* FrNpF6 (P-1): r2SCAN+U energy of formation -3.47 eV per atom
* La2Cu4InGe3 (P-4m2): DFT (r2SCAN) energy of formation -0.54 eV per atom
* Nd7VO4Se8 (Pbam): DFT (r2SCAN) energy of formation -2.62 eV per atom
* FrTi2Cl7 (P2_1/m): r2SCAN+U+rVV10 energy of formation -2.02 eV per atom